We ran r²SCAN+rVV10 on AgAl5S8 (F-43m) and found that its compression modulus is 94 GPa.
When CsNaLi6Si8O20 (P-1) is calculated with r²SCAN+rVV10, the compression modulus is 41 GPa.
We ran r2SCAN on B3AsO6 (Cc) and found that its compression modulus is 12 GPa.
We ran r2SCAN on PtCu3 (I4132) and found that its compression modulus is 187 GPa.